Computed values

## SiC (4H polytype, (0001) surface, one OH bound to each top Si), reaction O-H* + Ru(EtCp)2 → O-Ru(EtCp)* + EtCpH (Ru(EtCp)2 = bis(ethylcyclopentadienyl)ruthenium), 0.98 nm² of surface per supercell
rev-vdW-DF2//r2SCAN+rVV10 results
remark: not checked against measurements; on the hexagonally stacked one of this polytype's two terraces; the gaseous product is hardly bound there
reaction energy to the adsorbed products, relative to the separated reactants: 1.95 eV

## pristine Ru(0001) slab, band of the Mo-F stretch of F bonded to Mo (one mode per cell) at the reacting site after the step MoF6 → MoF5* + F*, computational cell 1.0 nm² in area
PBEsol results
remark: such values missed their lab check in r2SCAN+rVV10; the product may have lower forms
band position (harmonic approximation): 676 cm-1

## silicon (100) surface in the 2×1 reconstruction with one iodine atom at each end of every dimer, etch step (*Si)2(*SiI)SiI + I2(g) → (*Si)(*SiI)SiI2 + *SiI (I2 breaking the Si-Si back bond), simulation box with 1.18 nm² in-plane area
rev-vdW-DF2//r2SCAN+rVV10 results
remark: r2SCAN+rVV10 missed its lab check on barriers; a higher saddle may lie on the way; a lower path may exist; includes the strain of a crowded layer
E<sub>a</sub> (from the adsorbed state): 2.49 eV
E(TS) − E(separated reactants): 2.14 eV
E<sub>a</sub>,rev (from an intermediate): 0.47 eV

## supported Bi_2 cluster on a single layer of MoS<sub>2</sub>, lowest in energy among the flat-lying isomers
r2SCAN+rVV10 results
d<sub>min</sub>(Bi-Bi) in the cluster: 2.68 Å
distance to the nearest surface S atom: 3.48 Å
net Bader charge of the cluster: 0.16 e
net Hirshfeld spin moment of the cluster: 0.0 μB
adhesion energy from a single-point free-cluster reference at the supported geometry (positive if bound): 0.43 eV

## amorphous MoO3 with 4.1 OH per nm² (a model of molybdenum's native oxide), full inhibitor layer of butylphosphonic acid (bound by BuPO3H2 + OH* → PC4H10O3* + H2O), 1.46 nm² cell, 3.4 molecules per nm²
r2SCAN+rVV10 results
remark: one patch of a glass that a learned potential made; sensitive to the site; some protons have moved
⟨d(O–Mo)⟩ for bonds to the surface: 2.04 Å
⟨d(P–Mo)⟩ for bonds to the surface: 2.72 Å
mean q<sub>B</sub> of the largest adsorbed fragment of each molecule: -0.40 e
change in the cell's dipole moment from the uninhibited surface (positive if its positive end points outward): 0.84 e Å

## the gas-phase ion-pair formation e⁻ + IrHF2 → IrHF⁺ + F⁻ + e⁻
r2SCAN-D4//ωB97X-D3(BJ) results
remark: not checked against measurements
E<sub>th</sub> (thermochemical, 0 K): 11.07 eV

## α-cristobalite SiO2(101) with 4.9 single silanols per nm², C atom (in C6H15HfO3; bonded to 3 H and C; one of 4 alike) of the adsorbed product of the step O-Hf(OiPr)3* + H2O → O-Hf(OH)(OiPr)2* + iPrOH (earlier: Hf(OiPr)4 monomer binds at O-H and loses OiPr as iPrOH), coverage 0.61 per nm²
r2SCAN ΔSCF on r2SCAN+rVV10 geometries results
remark: not checked against measurements; the product may have lower forms
core-level C 1s binding-energy shift (relative to C bonded to 3 H and C in gaseous Hf(OiPr)4): -0.12 eV
initial-state part of the C 1s shift (relative to C bonded to 3 H and C in gaseous Hf(OiPr)4): 0.51 eV
final-state (screening) part of the C 1s shift (relative to C bonded to 3 H and C in gaseous Hf(OiPr)4): -0.63 eV

## gas-phase reaction WCl5 + cyclo[NHSiH2NHSiH2] → W(cyclo[NSiH2NHSiH2])Cl4 + HCl, second reactant: a molecular model of a silazane ring of two Si; surface modeled: silicon nitride
ωB97M-V//ωB97X-D3(BJ) results
remark: not checked against measurements; a structure keeps a stray imaginary mode; strong spin-orbit coupling is left out
ΔH<sub>r</sub>(T = 298 K): -52.9 kJ/mol
reaction Gibbs energy Δ<sub>r</sub>G at 100 °C and 1 bar: -44.1 kJ/mol
reaction Gibbs energy Δ<sub>r</sub>G at 200 °C and 1 bar: -41.4 kJ/mol
reaction Gibbs energy Δ<sub>r</sub>G at 300 °C and 1 bar: -38.7 kJ/mol
reaction Gibbs energy Δ<sub>r</sub>G at 400 °C and 1 bar: -36.0 kJ/mol

## single Al interstitial in amorphous SiOₓ, x = 1.75, net charge 0, mean of the cells
DD-PBE0 on r2SCAN geometries results
remark: not checked against measurements; the glass is a bond-switching model
energy barrier to migrate 10 Å from the most stable site: 2.46 eV

## substitutional N at the O site in a-InGaZnO with In:Ga:Zn = 2:1:1, O site originally coordinated by Ga (1.87 Å) and two In (2.10 and 2.25 Å)
DD-PBE0 results
remark: a learned potential made the glass; not checked against measurements, and a related check on crystals missed; a single hole may be bound too weakly; one site in one model
effective electron–electron correlation energy U: -0.17 eV

## gaseous HfCpF3⁺, doublet, cation of: (cyclopentadienyl)trifluorohafnium
ωB97X-D3(BJ) results
zero-point energy: 2.393 eV

## gas-phase reaction Mo((CH3)3CN)2Cl2 → Mo((CH3)3CN)(NH)Cl2 + CH3C(CH2)CH3
r2SCAN+rVV10//PBE0-D3(BJ) results
remark: the same calculation in ωB97M-V missed its lab check on main-group barriers
ΔH‡_298 (single step): 221.4 kJ/mol